{"formula": "Cu2SrAs2", "sg": "P4/nmm, tetragonal", "xc": "PBEsol", "average volume per atom [Å³/atom]": 18}
{"formula": "In3Ir2", "sg": "P-3m1, trigonal", "xc": "PBEsol", "average volume per atom [Å³/atom]": 19}
{"formula": "Pt3Zn5V", "sg": "Imm2, orthorhombic", "xc": "r2SCAN", "average volume per atom [Å³/atom]": 14}
{"formula": "Ga3PdMg2", "sg": "P6_3/mmc, hexagonal", "xc": "PBEsol", "average volume per atom [Å³/atom]": 17}